Computed values

Calculations on CuNi4GaSe8 (space group F-43m) (-0.75% biaxial strain in the (110) plane) with PBE yield a density of states within about 0.4 eV of the Fermi level of 0.582 states/eV per atom. Calculations on Sn (space group Imma) with RPBE yield a density of states within about 0.4 eV of the Fermi level of 0.529 states/eV per atom. Calculations on a sheet of HfSSe (+0.8% uniaxial strain along a shortest lattice vector) with PBEsol yield a lowest optical phonon at the zone centre (negative if imaginary) of 106.8 cm⁻¹. Calculations on Cu6SbAsSe8 (space group Amm2) (biaxially strained by +0.75% in the (001) plane) with optB88-vdW yield a volume of 23.6 Å³/atom.